Computed values

crystal, space group, system, functional, remark, result
inverse spinel O4SnZn2, "Imma, No. 74", hole trapped by its own lattice distortion, r2SCAN, -, trapping energy 0.28 eV; height of the level above the top of the valence band 0.95 eV; lattice distortion energy 0.67 eV; barrier height for site-to-site hopping 0.05 eV
B6F2Li2O9, "Cc, No. 9", small electron polaron, r2SCAN, the carrier may be free, trapping energy 1.62 eV; level depth from the CBM (E_CBM − E) 5.11 eV; lattice distortion energy 3.49 eV